DFT results

| Compound | Symmetry | Case | Theory | Cell volume per atom [Å³/atom] |
|---|---|---|---|---|
| O8Se3Te | Ama2 | - | r²SCAN+D3(BJ) | 15.0 |
| LiSc2NbO6 | R3 | - | MACE-MPA-0 (machine-learned potential) | 12.0 |
| CaMg3O4 | Pmmm | - | HSE06 | 10.5 |
| Cd2P4SiSn | I-4 | (110) in-plane biaxial strain of -2.4% | mBEEF | 22.6 |